HSE06 hybrid DFT run on α-Al2O3 (space group R-3c, rhombohedral), gold interstitial defect, charge 0, spin 1/2, about C1 symmetry, nucleus: O with 3 Al at 1.80 to 1.90 Å and 1 Au at 2.19 Å, 2.19 Å from the atom with the most spin (remark: this charge is never the stable one) finished: principal ¹⁷O hyperfine value (smallest in size) = -115 MHz, principal ¹⁷O hyperfine value (middle in size) = -115 MHz, principal ¹⁷O hyperfine value (largest in size) = -179 MHz, core-polarization part of the isotropic ¹⁷O hyperfine coupling = 16.1 MHz
r2SCAN+rVV10 run on Si(111)–OH at 100% coverage of the Si atop sites, gain peak (mostly the symmetric C-H stretch of CH3 bonded to Si) in the infrared difference spectrum (after less before, reacting groups only, field normal to the surface, 20 cm-1 line width) of the step O-H* + SiMe3(NMe2) → O-SiMe3* + HNMe2, 1.2 nm² cell (remark: an idealized termination; the product may have lower forms) finished: harmonic wavenumber = 3015 cm-1
r2SCAN+rVV10 run on bare In0.5Ga0.5As(110), C atom (bonded to 3 H and Si; one of 3 alike) of intact adsorbed SiMe3(NMe2), coverage 0.69 per nm² (remark: the alloy is an ordered stand-in) finished: bond length C-H = 1.09 Å, bond length C-Si = 1.86 Å, height above the adsorbate-free surface's top heavy atom = 3.3 Å
HSE06 (relaxed in HSE06) run on single H substituting for one O in amorphous Sn–Zn oxide of composition Sn:Zn = 1:1, mean over sites (remark: a learned potential made the glass; not checked against measurements; in r2SCAN it would probably ionise first at some sites) finished: lowest single-hop barrier (charge +1, from H on metal to a hydroxyl) = 0.93 eV
rev-vdW-DF2//r2SCAN+rVV10 run on 4H-SiC(11-20) with 0.9 O per nm² adsorbed onto the initially bare surface, reaction O(g) → O(surface), 1.07 nm² cell (remark: r2SCAN+rVV10 missed its lab check on metals; a rebuilt layer, which a real surface needn't reach; this coverage is unstable against its neighbours, or a lower structure was missed) finished: mean reaction energy (from zero up to this coverage) = -6.06 eV
HSE06 hybrid DFT run on zinc-blende Si0.5Ge0.5, silver substituting for silicon, an ordered alloy, net spin 1 μB at charge 0 and 2 μB at charge -1 (remark: the spin is unsure; such energies were too low in their lab check) finished: vertical emission energy if radiative (electron capture at charge 0) = 0.51 eV, vertical photoionization energy (electron release from charge -1) = 0.68 eV, vertical emission energy if radiative (hole capture at charge -1) = 0.41 eV, vertical photoionization energy (hole release from charge 0) = 0.58 eV
LAK on r2SCAN geometries run on MgZnO2 (Pmc21) with Nb on 12.5% of the Mg sites (2.6×10²¹ cm⁻³), ordered alloy, periodic array of neutral dopants, at the undoped r2SCAN lattice, no spin-orbit coupling (remark: not checked against measurements) finished: magnetic moment per dopant = 2.06 μB, magnetic moment on Nb = 1.50 μB, magnetic moment on Nb's neighbors = 0.13 μB
HSE06 hybrid DFT run on a Si dangling bond (backed by three O) near the interface of SiO2 on Si(001), 3.1 Å into the amorphous SiO2 from interface 1, total charge 0, reaction: Si• + H2O → Si-OH + H (remark: one path at one site in one model; the bonds that change differ from those named; the released atom ends up bonded, not free; not checked against measurements) finished: energy of the transition state relative to the neutral dangling bond alone and H2O in the gas = 0.12 eV, energy of the final state relative to the neutral dangling bond alone and H2O in the gas = -1.54 eV
r2SCAN meta-GGA run on a-In–Ga–Zn–O with cation ratio In:Ga:Zn = 4:1:1, 48 In atoms, defect-free, quenched sample 7 (remark: not checked against measurements; a learned potential made the glass) finished: mean initial-state In 1s binding-energy shift (of the 6 bonded to 4 O, relative to the mean of all) = 0.12 eV, mean initial-state In 1s binding-energy shift (of the 15 bonded to 5 O, relative to the mean of all) = 0.04 eV, mean initial-state In 1s binding-energy shift (of the 26 bonded to 6 O, relative to the mean of all) = -0.05 eV
ωB97X-D3(BJ) run on gas-phase reaction HfI4 + HBr → HfBrI3 + HI finished: activation entropy at 298 K and 1 bar (from separated reactants, singlet path) = -123.1 J/(mol K), zero-point contribution to the activation enthalpy (from separated reactants, singlet path) = -5.1 kJ/mol
HSE06 hybrid DFT run on wurtzite GaN (space group P63mc, hexagonal), silver substituting for gallium, charge 0, spin 1, about Cs symmetry, nucleus: Ga with 4 N at 1.92 to 1.96 Å, 3.86 Å from the atom with the most spin, mean of 2 alike (remark: the isotropic part lacks core polarization) finished: isotropic ⁶⁹Ga hyperfine coupling a = -11.8 MHz, axial ⁶⁹Ga hyperfine coupling b (A∥ = a + 2b) = 1.22 MHz
r2SCAN with HSE06 band edges run on ferroelectric LiNbO3, titanium substituting for niobium, in the growth that favours it most, with chemical potentials relative to the elements of -7.8 eV for Ti and -7.61 eV for Nb (remark: not checked against measurements) finished: formation energy with Fermi level at valence band top (charge +3) = -1.82 eV, formation energy with Fermi level at valence band top (charge -1) = 3.07 eV
DFT-LDA run on N/H anion-site codoped P21/c monoclinic ZrO2 at 1.56% and 1.56% of anion sites respectively, stress-free, Zr32O62NH cell (remark: not checked against measurements) finished: mean optical permittivity = 5.36
r2SCAN ΔSCF on r2SCAN+rVV10 geometries run on β-Si3N4 (0001) surface holding 6.0 F atoms and 6.0 NH species per nm², Hf atom (bonded to 4 F, and to F of the surface) of intact adsorbed HfF4, coverage 0.67 per nm² (remark: its lab check passed, but had no case like this; its calibration, in a metal, may not carry over; less sure for a transition metal in a compound) finished: core-level Hf 4f7/2 binding energy (from the vacuum level of the adsorbate-free surface, calibrated to one measured line) = 23.79 eV
r2SCAN ΔSCF run on 2H-AlN, lithium substituting for aluminum adjacent to gallium substituting for aluminum, charge -2, atom: N with 2 Al at 1.81 Å, 1 Ga at 1.88 Å and 1 Li at 2.01 Å, 1.9 Å from the defect (remark: such values missed their lab check) finished: core-level N 1s binding-energy shift (relative to the perfect crystal) = -1.99 eV, initial-state part of the N 1s shift (relative to the perfect crystal) = -1.81 eV, final-state (screening) part of the N 1s shift (relative to the perfect crystal) = -0.18 eV
r2SCAN molecular dynamics run on fluorinated monoclinic HfO2(-111), with 18.3 F per nm², one impact of a neutral 25 eV Xe atom, incident along the normal, on a line that passes 1.14 Å from F 1.0 Å above the top and 1.30 Å from Hf 0.5 Å below the top, slab at 0 K, depths below the host's highest atom, negative above it (remark: one trajectory, not a mean) finished: distance from the projectile to its nearest atom (at 1.3 fs) = 3.63 Å, distance from the projectile to its nearest atom (at 11.6 fs) = 3.04 Å, distance from the projectile to its nearest atom (at 22.3 fs) = 2.48 Å, distance from the projectile to its nearest atom (at 33.1 fs) = 2.13 Å, distance from the projectile to its nearest atom (at 47.1 fs) = 2.27 Å, distance from the projectile to its nearest atom (at 63.2 fs) = 2.20 Å
rev-vdW-DF2//r2SCAN+rVV10 run on NiCl2(10-14) facet, ligand transfer Cl* + Zn(CH3)2 → CH3* + ZnCl(CH3), which hands CH3 to a top Ni atom (originally bonded to 5 Cl), 1.44 nm² cell (remark: r2SCAN+rVV10 missed its lab check on barriers; a lower path may exist; its electronic state is in doubt; no saddle was found; the product has a lower form) finished: activation barrier (from the adsorbed state) = 0.86 eV, overall barrier (largest rise from any state to a later one, desorption included) = 0.86 eV
LAK on r2SCAN geometries run on amorphous Ga-Zn oxide (Ga:Zn = 1:5), Ga atom (with a share of the trapped electrons; neighbours O at 1.85, 1.86 and 1.95 Å; nearest metal Zn at 2.45 Å; 1.65 Å from the defect) at an O vacancy (charge 0; the missing O was bonded to 1 Ga and 2 Zn; nearest metals Zn at 1.6 Å, Zn at 1.6 Å, Ga at 1.6 Å, Zn at 3.2 Å and Zn at 3.4 Å) (remark: such values missed their lab check; a learned potential made the glass) finished: quadrupole coupling C_Q of ⁷¹Ga = 18.5 MHz, field-gradient asymmetry η = 0.55
rev-vdW-DF2 run on *RhCl(PF3)2 → *Rh(PF3)2 + *Cl on CH3*-precovered Rh(211), 7.9 CH3* nm⁻², 1.78 nm² cell (remark: the barrier may be too high, as the path starts above the reactants' lowest state; the saddle has no imaginary mode on a rigid slab; the layer rearranges into a higher form than its reference, and a lower one may exist; the search may have missed a lower arrangement of the layer) finished: Rh-Cl distance in the transition state (breaking bond) = 3.21 Å, net Bader charge on the adsorbate in the transition state = -0.49 e, zero-point correction to the forward barrier = 0.00 eV
RPBE ΔSCF on r2SCAN+rVV10 geometries run on adsorbate-free Co (0001) facet, Cl atom (in Cl4W; bonded to W, and to Co of the surface; one of 3 alike) of the adsorbed product of the step WCl5 → WCl4* + Cl*, coverage 1.19 per nm² (remark: not checked against measurements; the program warned about the relaxation's electronic state; the product may have lower forms) finished: core-level Cl 2p3/2 binding-energy shift (relative to Cl bonded to H in gaseous HCl, after adding the adsorbate-free surface's work function) = -3.90 eV
RPBE on r2SCAN geometries run on cubic RuSi (space group Pm-3m, cubic), palladium substituting for ruthenium (remark: not checked against measurements; may not be converged with the cell's size) finished: solution energy (against bulk Pd and bulk Ru) = 1.45 eV
r2SCAN+rVV10 on rev-vdW-DF2 geometries run on adsorbate-free NiAl(110), ordered monolayer of the carboxylic acid C12H25NO2 (R-COOH → RCOO* + ½ H2, R = 11-aminoundecyl), 3.46 molecules per nm², 2 per cell (remark: this kind of calculation missed its lab check; such changes were mostly too negative) finished: change in work function on coating = -2.44 eV
PBEsol ΔSCF on r2SCAN+rVV10 geometries run on bare (110)-oriented surface of rutile-structured TiO2, surface Ti atom (bonded to 5 O, and to O of the adsorbate; 1.3 Å below the adsorbate-free surface's top heavy atom; one of 2 alike) beside reacted HCOOH (split into CHO2 (on Ti) and H (on O)), coverage 0.87 per nm² (remark: other products may be lower; less sure, as electrons probably drifted into a level that the hole pulls down; less sure for a transition metal in a compound) finished: core-level Ti 2p3/2 binding-energy shift (relative to the substrate's own line) = 0.19 eV
RPBE//r2SCAN+rVV10 run on hydroxylated (101) surface of α-cristobalite SiO2, 4.9 OH nm⁻², all single silanols, reaction O-Sb(OEt)2* + H2O → O-Sb(OH)(OEt)* + EtOH (co-reactant's ligand exchange; following O-H* + Sb(OEt)3 → O-Sb(OEt)2* + EtOH; the grafted Sb is bonded to one O of the surface), 1.63 nm² cell (remark: not checked against measurements) finished: adsorption energy before reaction (negative if bound) = -0.33 eV, reaction energy (from the separated reactants to the separated products) = -0.07 eV, reaction energy (from the separated reactants to the separated products, at the best site found) = -0.15 eV, reaction energy (from the separated reactants to the adsorbed products, before desorption) = 0.48 eV, desorption energy of the gaseous product = -0.55 eV
HSE06 on r2SCAN geometries run on a-In–Ga–Zn–O with cation ratio In:Ga:Zn = 2:3:1, O atom (bonded to 2 In and 1 Ga; 2.81 Å from the defect) at an O vacancy holding one H (charge -1; as H on metal; the missing O was bonded to 2 In, 1 Ga and 1 Zn; nearest metals In at 2.1 Å, Zn at 2.1 Å, Ga at 2.3 Å, In at 2.9 Å and Ga at 3.4 Å) (remark: such values missed their lab check; a learned potential made the glass; it may ionize in a larger cell; metals trap two of the electrons, and in HSE06 such forms are almost never as stable as charge +1) finished: quadrupole coupling C_Q of ¹⁷O = 5.57 MHz
HSE06 on r2SCAN geometries run on amorphous indium zinc oxide with an atomic In:Zn ratio of 2:1, O atom (bonded to 3 In and 1 Zn at 2.12 to 2.27 Å), defect-free, quenched sample 7 (remark: such values missed their lab check; a learned potential made the glass) finished: quadrupole coupling C_Q of ¹⁷O = -2.82 MHz
r2SCAN meta-GGA run on hafnon (HfSiO4), tantalum interstitial defect (remark: this charge state isn't settled) finished: distance from the Ta atom to its nearest neighbour, O (charge -1) = 2.09 Å, distance from the Ta atom to its nearest neighbour, O (charge -2) = 2.22 Å, distance from the Ta atom to its nearest neighbour, O (charge -4) = 1.98 Å, distance from the Ta atom to its nearest neighbour, O (charge -5) = 2.03 Å
r2SCAN meta-GGA run on an extra Rh atom in amorphous Ge2As3Se5, charge 0, mean over cells' lowest sites (remark: not checked against measurements; a learned potential made the glass; charge or spin leaves the guest in some cells; the guest binds to a flaw of the glass in some cells; the glass settled further in some cells) finished: solution energy (against bulk Rh) = -0.07 eV, solution energy (against a free Rh atom) = -5.47 eV
DFT (PBEsol) run on bare (0001)-oriented Ru, band of the skeletal bend at Ru bonded to C and 9 Ru (mixed with the skeletal bend at CH2 bonded to C and three Ru; antisymmetric Ru-C stretch of CH2 bonded to C and three Ru; one mode per cell) at the reacting site after the step ZnEt2 → ZnEt* + Et*, 1.0 nm² cell (remark: not checked against measurements; the product may have lower forms) finished: infrared intensity (per cell, field normal to the surface) = 0.0 km/mol
HSE06 on r2SCAN geometries run on In2O3 (amorphous), O atom (bonded to 4 In; 3.70 Å from the defect) at interstitial H (charge -1; as a hydroxyl; nearest metals In at 2.5 Å, In at 2.6 Å, In at 2.6 Å, In at 2.7 Å and In at 3.0 Å) (remark: such values missed their lab check; a learned potential made the glass; it may ionize in a larger cell; metals trap two of the electrons, and in HSE06 such forms are almost never as stable as charge +1; includes a lasting rearrangement of the glass) finished: quadrupole coupling C_Q of ¹⁷O = 3.12 MHz
r2SCAN on HSE06 geometries run on zinc-blende BN, missing boron atom adjacent to carbon substituting for nitrogen, charge 0, spin 1, about C3v symmetry, nucleus: N with 4 B at 1.56 to 1.58 Å, 2.47 Å from the atom with the most spin, mean of 3 alike (remark: in a test radical the isotropic part was over 25% off the all-electron value) finished: isotropic ¹⁴N hyperfine coupling a = 3.24 MHz, axial ¹⁴N hyperfine coupling b (A∥ = a + 2b) = 1.19 MHz
RPBE run on Sb-on-Si substitution at the tetragonal-MoSi2(110)/TiN(001) coincidence interface, one solute atom per 1.06 nm², matched at 6:12 surface cells, rotated by 1.7°, TiN strained by 2.7% and -3.8% (remark: not checked against measurements; an idealized interface, with no sites tried inside the TiN) finished: segregation energy from a substitutional site in bulk MoSi2 (negative if bound) (most stable site) = -1.02 eV